First-principles data

formula, space group, case, functional, remark, result
CdCo3N, "Pm-3m, #221", -, TASK, -, electronic density of states near the Fermi level (within about 0.4 eV) 0.779 states/eV per atom; spin polarization around the Fermi energy -75.51 %; highest spin moment of any atom 1.382 Bohr magnetons
Mg3Hg2Se5, I-4m2, "(100) surface, 8.5 Å film", BLYP+D3(BJ), -, CBM depth below vacuum 3.96 eV
Al8Pd4Sr, "C2/m, #12", "gold substitutional on palladium, 1/8 substitution", OFR2, -, electronic density of states near the Fermi level (within about 0.4 eV) 0.270 states/eV per atom
Al6Pd5, "C2/m, #12", -, HSE06 hybrid DFT, doubtful: it includes the strain energy of another functional's geometry, ΔHf -0.97 eV atom⁻¹